Calculated properties

- MgLaAl₂ (No. 123): HSE computed band gap 0.0 eV
- InGeTe2 (R-3m): vdW-DF3-opt1 computed band gap 0.0 eV
- HgSnSe (No. 156): HSEsol computed band gap 0.0 eV
- Sc₂TiGa (No. 123), lattice parameters set to Sc₂HfGa values: r²SCAN computed band gap 0.0 eV
- MgLa₂GeO₆ (No. 148), P = 10 GPa: mTASK computed band gap 6.1 eV
- In₂GaN₃ (No. 164), under biaxial strain of -1% in the (0001) plane: HSE06@PBE computed band gap 1.5 eV
- Cu₄Zr₂Se₃S₃ (No. 8): HSE computed band gap 1.4 eV
- Ca₃SiF₂ (No. 63): HSE computed band gap 1.6 eV
- Hg₂MgZn₃S₆ (No. 8): r²SCAN computed band gap 1.3 eV
- TlScF₆ (No. 148), +1.2% axial strain in the [0001] direction: GLLB-SC computed band gap 7.0 eV
- In₄GaAl₃As₈ (No. 119), lattice parameters set to In₄GaAl₃Sb₈ values: HISS+SOC (remark: doubtful: the gap is so narrow that the bands may be crossed or inverted) computed band gap 0.1 eV
- Ti₂RuAl₅ (No. 65): HSE computed band gap 0.0 eV
- NaO₃ (No. 44): MS0 computed band gap 0.0 eV
- CaIr₂Ge₂ (No. 139): HSE computed band gap 0.0 eV
- Hf3Si2 (P4/mbm), -1% biaxial strain in the (110) plane: HSE computed band gap 0.0 eV
- Na₂LaBiSe₂S₂ (No. 10): HSE computed band gap 2.2 eV